Simulation summary

According to r²SCAN with a full core hole, an O atom (neighbours Ga at 1.93 Å (which has 6 O), Ga at 2.02 Å (5 O), In at 2.22 Å (6 O), In at 2.23 Å (6 O); 3.0 Å from the defect) at an O vacancy (charge +2; the missing O was bonded to 2 In and 1 Ga; nearest metals Ga at 2.0 Å, In at 2.2 Å, In at 2.6 Å, In at 3.0 Å and Ga at 3.4 Å) in amorphous In-Ga oxide (In:Ga = 2:1) (remark: such values missed their lab check; a learned potential made the glass) has an O K-edge XAS onset shift vs. the same atom in the defect-free structure of -0.29 eV and an O K-edge XAS spectral centroid relative to that of the same atom in the absence of the defect of 0.24 eV.